First-principles data

the hydrolytic cleavage of Si-O in SiF3-OH facilitated by H3PO4, in water (explicit solvation by 3 further H2O, 1 mol dm⁻³ etchant, associative mechanism as an alternative to the lowest route found) was studied in r²SCAN-D4/SMD//B3LYP-D4 (remark: this method missed its lab check; a structure keeps a stray imaginary mode), where its free energy of activation ΔG_act (25 °C, max. rise from reactants or any prior minimum) equals 36.9 kJ mol⁻¹.
The reaction O-GaMe2* + O3 → O-GaMe(OOOMe)* (oxidant's insertion; following O-H* + GaMe3 → O-GaMe2* + CH4; the grafted Ga is bonded to one O and one OH of the surface) on hydroxylated α-cristobalite SiO2(101) with 4.9 single silanols per nm² (lateral cell area of 1.63 nm²) was studied in r²SCAN+rVV10 (remark: not checked against measurements), where its ΔE_rxn from the separated reactants to the product equals -3.00 eV and its reaction energy at the most stable site found, from separated reactants to product equals -3.12 eV.
Interstitial palladium (Pd_i) diffusion in θ-aluminium oxide (path: the lowest for long-range travel along one line, charge +2) was studied in HSE06 (remark: not checked against measurements), where its diffusion barrier equals 1.14 eV.
Within r2SCAN, a Ga atom (bonded to 4 O; 3.42 Å from the defect) at interstitial H (charge -1; as H on metal; nearest metals Ga at 1.6 Å, Ga at 2.1 Å, In at 3.1 Å, Ga at 3.3 Å and Ga at 3.4 Å) in amorphous In-Ga-Zn-O (In:Ga:Zn = 1:4:1) (remark: not checked against measurements; a learned potential made the glass; usually not the lowest form at this charge; includes a lasting rearrangement of the glass; without the cell's charged background, about 0.2 eV higher per unit of positive charge; with the core hole its sign may differ) is found to have a Ga 1s BE shift (initial state only) vs. mean Ga BE of the defect-free film of 0.03 eV and a Ga 1s binding energy shift in the initial-state approximation, relative to the same atom without the defect of 0.09 eV.
the gas-phase oxidative addition Ir(C2H4)Cp + Cl2 → Ir(C2H4)CpCl2 was studied in ωB97M-V//ωB97X-D3(BJ) (remark: this method missed its lab check on transition metals' reaction enthalpies), where its ΔH of reaction at 298 K equals -362.6 kJ mol⁻¹, its ΔG_rxn (100 °C, 1 bar) equals -303.7 kJ mol⁻¹, its ΔG_rxn (200 °C, 1 bar) equals -288.0 kJ mol⁻¹, its ΔG_rxn (300 °C, 1 bar) equals -272.4 kJ mol⁻¹ and its ΔG_rxn (400 °C, 1 bar) equals -257.0 kJ mol⁻¹.
The copper-lanthanum pair (Cu_i–La_Hf) in monoclinic hafnium dioxide in P21/c (total magnetization (μB): 0 for q = +2, 1 for q = +1, metastable minimum for q = +1) was studied in DD-r²SCAN (remark: such values missed their lab check), where its E_rel (q = +2, from the q = +1 geometry) equals 1.06 eV, its mean number of phonons emitted (Huang–Rhys factor) on relaxing in charge state +2 from the charge +1 geometry equals 22, its effective phonon frequency ħΩ for charge state +2 in the +2/+1 configuration coordinate diagram equals 41 meV, its E_rel (q = +1, from the q = +2 geometry) equals 1.16 eV, its mean number of phonons emitted (Huang–Rhys factor) on relaxing in charge state +1 from the charge +2 geometry equals 25 and its effective phonon frequency ħΩ for charge state +1 in the +2/+1 configuration coordinate diagram equals 40 meV.
Within HSE06 on r²SCAN geometries, an O atom (bonded to 2 In and 1 Ga; to 3 In and 1 Ga without the defect; 3.26 Å from the defect) at an O vacancy holding one H (charge -1; as H on metal; the missing O was bonded to 4 In; nearest metals In at 2.0 Å, In at 2.2 Å, In at 2.4 Å, In at 2.6 Å and Ga at 3.4 Å) in amorphous In-Ga-O with In:Ga = 2:1 (remark: such values missed their lab check; a learned potential made the glass; it may ionize in a larger cell; metals trap two of the electrons, and in HSE06 such forms are almost never as stable as charge +1; includes a lasting rearrangement of the glass) is found to have a nuclear quadrupole coupling constant C_Q of ¹⁷O of 5.29 MHz.
Within ωB97M-V/C-PCM//B3LYP-D4, the aqueous hydrolysis of the Si-N bond of Si(OSiH3)3-NHSiH3 (SiON cluster model) assisted by NH3 (3 additional explicit water molecules, 1 M etchant, associative mechanism) (remark: this method missed its lab check; in ωB97M-V/SMD it lies below a neighboring minimum, so is no barrier from that side) is found to have a free energy of the hydrogen-transfer transition state TS2 with respect to the isolated reactants at 25 °C of 55.6 kJ mol⁻¹.
the decomposition of SiCl4* to SiCl3* + Cl* over silicon-terminated tetragonal WSi2(112) with preadsorbed oxygen (2.4 atoms/nm²) (lateral cell area: 1.24 nm²) was studied in optB88-vdW//rev-vdW-DF2 (remark: not checked against measurements; the layer rearranges into a lower form than its reference; the surface itself rearranges; the layer has a lower arrangement that the search missed), where its reaction energy E_rxn, non-interacting separate adsorbates equals -1.75 eV.
Gallium-site vanadium in 3C-gallium(III) phosphide (spin state with total moment 2 μB for defect charge 0 and 3 μB for defect charge -1) was studied in r²SCAN + one-dimensional multiphonon theory with HSE06 coupling (remark: from an extrapolated curve; other routes probably dominate; such values missed their lab check badly, and real capture can be far faster), where its electron capture cross section by direct multiphonon emission at 300 K for the defect in charge state 0 equals 6.2e-16 cm².
the aqueous conversion of [Hg(C2HO4)(H2O)5]⁺ (octahedral, singlet, ligand bound by 1 carboxyl O, protonated at carboxyl O) to [Hg(C2HO4)(H2O)4]⁺ (trigonal bipyramidal, singlet, ligand bound by 1 carboxyl O, protonated at carboxyl O) (balanced by liquid water; ligand, in any protonation state: oxalate) was studied in PBE0-D3(BJ)/SMD//B3LYP-D4 with no outer waters (remark: not checked against measurements), where its ΔG⦵ at 25 °C equals 8.9 kJ mol⁻¹.
Within LAK ΔSCF on r²SCAN geometries, a Zn atom (with a share of the trapped electrons; neighbours O at 1.99, 1.99 and 2.00 Å; nearest metal Ga at 2.38 Å; 2.64 Å from the defect) at an O vacancy holding one H (charge -1; as H on metal; the missing O was bonded to 1 Ga and 3 Zn; nearest metals Ga at 1.7 Å, Zn at 1.8 Å, Zn at 2.3 Å, Zn at 2.6 Å and Zn at 3.1 Å) in amorphous Ga-Zn-O with Ga:Zn = 1:5 (remark: not checked against measurements; a learned potential made the glass; it may ionize in a larger cell; metals trap two of the electrons, and in HSE06 such forms are almost never as stable as charge +1; without the cell's charged background, about 0.2 eV higher per unit of positive charge) is found to have a Zn 2p core-level binding energy shift relative to the Zn average in the defect-free film of -0.57 eV.
Within DD-r²SCAN + one-dimensional multiphonon theory with HSE06 coupling, the hydrogen-silicon pair (H_i–Si_N) in beta-trisilicon tetranitride (N site with Si coordination number 3 and average bond distance 1.74 Å, supercell moment 0 μB for charge 0, 1 μB for charge -1) (remark: one charge is never the lowest (negative U); one vibration describes it poorly; other routes probably dominate; such values missed their lab check badly, and real capture can be far faster) is found to have an electron capture cross section by direct multiphonon emission at 300 K for the defect in charge state 0 of 6.9e-17 cm².
Within HSE06-D3(BJ)//r²SCAN+rVV10, the etch reaction 1/2 La2O3(s) + 3 HCl(g) + PMe3(g) → LaCl3(PMe3)(g) + 1.5 H2O(g) of bulk La2O3 in P-3m1 (remark: only r2SCAN+rVV10 has a lab check's verdict) is found to have an overall reaction energy per removed atom of -0.74 eV.
Within binary-encounter-Bethe (BEB) theory on G0W0 levels//ωB97X-D3(BJ), gaseous AuMe(N2) (name: (dinitrogen)(methyl)gold) (remark: not checked against measurements) is found to have a total EI cross section (70 eV) of 13.2 Å², a total EI cross section (100 eV) of 13.0 Å², a total EI cross section (200 eV) of 10.6 Å², a total EI cross section (500 eV) of 6.40 Å² and a total EI cross section (1000 eV) of 3.92 Å².
Within HSE06, oxygen vacancy (V_O) in a-InGaZnO4 (O environment 2Ga + 1Zn, 6-site mean) (remark: a learned potential made the glass; not checked against measurements; the RPA puts such levels lower in energy; some of its traps are shallow in r2SCAN, and may ionise in a larger cell) is found to have an E_CBM − ε(+2/0), with any energy-lowering hop made in each charge state of -0.31 eV.